compound  system  theory  remark  ¹⁷O quadrupole coupling C_Q (eQV_zz/h) [MHz]
amorphous InGaZnO4 of low density (4.75 g/cm³)  O atom (bonded to 2 In and 1 Zn at 1.93 to 2.27 Å), defect-free, quenched sample 1  LAK on r²SCAN geometries  such values missed their lab check; a learned potential made the glass  -4.70